First-principles data

Task: estimate the LDA result for monoclinic MoWSe4 [P21/m] (ε_[100] = +2.4%, uniaxial).
Answer: total energy per atom referenced to zero strain 6.706 meV per atom and tension-positive uniaxial stress 4.169 GPa

Task: estimate the MS2 result for monoclinic NiCoGeSi [P21] (-1.5% (100) biaxial strain, out-of-plane dimension fixed) (remark: doubtful: it includes the strain energy of another functional's geometry).
Answer: total energy per atom referenced to zero strain -14.48 meV per atom